* Ag5Sr in No. 191, averaged over orientations, single crystal with fully diffuse surfaces: PBEsol + a Boltzmann size-effect model (remark: not checked against measurements; its bulk resistivity comes from a calculation that missed its lab check) thin-film resistivity at 295 K and 5 nm thickness 19.1 micro-ohm cm, thin-film resistivity at 295 K and 10 nm thickness 13.5 micro-ohm cm, thin-film resistivity at 295 K and 20 nm thickness 10.4 micro-ohm cm, thin-film resistivity at 295 K and 50 nm thickness 8.43 micro-ohm cm
* BiPd in No. 194, (0001) top surface, current in that plane and perpendicular to [11-20], single crystal with fully diffuse surfaces: r2SCAN + a Boltzmann size-effect model (remark: not checked against measurements; its bulk resistivity comes from a calculation that missed its lab check) thin-film resistivity at 295 K and 5 nm thickness 22.3 micro-ohm cm, thin-film resistivity at 295 K and 10 nm thickness 16.6 micro-ohm cm, thin-film resistivity at 295 K and 20 nm thickness 13.4 micro-ohm cm
* C54-TiSi2, (010) top surface, current along [100], single crystal with fully diffuse surfaces, with a the shortest axis and c the longest: r2SCAN + a Boltzmann size-effect model (remark: not checked against measurements; its bulk resistivity comes from a calculation that missed its lab check) thin-film resistivity at 295 K and 5 nm thickness 19.1 micro-ohm cm, thin-film resistivity at 295 K and 10 nm thickness 14.9 micro-ohm cm, thin-film resistivity at 295 K and 20 nm thickness 12.6 micro-ohm cm
* cubic Laves phase Al2La in Fd-3m, (110) top surface, current in that plane and perpendicular to [1-10], single crystal with fully diffuse surfaces: r2SCAN + a Boltzmann size-effect model (remark: not checked against measurements; its bulk resistivity comes from a calculation that missed its lab check) thin-film resistivity at 295 K and 5 nm thickness 69.1 micro-ohm cm, thin-film resistivity at 295 K and 10 nm thickness 60.2 micro-ohm cm, thin-film resistivity at 295 K and 20 nm thickness 55.6 micro-ohm cm
* AgPd5P in No. 123, (100) top surface, current in that plane and perpendicular to [010], single crystal with fully diffuse surfaces: r2SCAN + a Boltzmann size-effect model (remark: not checked against measurements; its bulk resistivity comes from a calculation that missed its lab check) thin-film resistivity at 295 K and 5 nm thickness 21.2 micro-ohm cm, thin-film resistivity at 295 K and 10 nm thickness 16.5 micro-ohm cm, thin-film resistivity at 295 K and 20 nm thickness 13.7 micro-ohm cm
* YRu2Si2 in I4/mmm, (100) top surface, current in that plane and perpendicular to [010], single crystal with fully diffuse surfaces: r2SCAN + a Boltzmann size-effect model (remark: not checked against measurements; its bulk resistivity comes from a calculation that missed its lab check) thin-film resistivity at 295 K and 5 nm thickness 18.6 micro-ohm cm, thin-film resistivity at 295 K and 10 nm thickness 14.9 micro-ohm cm, thin-film resistivity at 295 K and 20 nm thickness 12.9 micro-ohm cm
* B20 RhSi, (110) top surface, current along [001], single crystal with fully diffuse surfaces: r2SCAN + a Boltzmann size-effect model (remark: not checked against measurements; its bulk resistivity comes from a calculation that missed its lab check; leaves out conduction by topological surface states) thin-film resistivity at 295 K and 5 nm thickness 137 micro-ohm cm, thin-film resistivity at 295 K and 10 nm thickness 105 micro-ohm cm, thin-film resistivity at 295 K and 20 nm thickness 85.8 micro-ohm cm
* NiAs-type SnCu, (11-20) top surface, current along [0001], single crystal with fully diffuse surfaces: r2SCAN + a Boltzmann size-effect model (remark: not checked against measurements; its bulk resistivity comes from a calculation that missed its lab check) thin-film resistivity at 295 K and 5 nm thickness 17.1 micro-ohm cm, thin-film resistivity at 295 K and 10 nm thickness 12.4 micro-ohm cm, thin-film resistivity at 295 K and 20 nm thickness 9.66 micro-ohm cm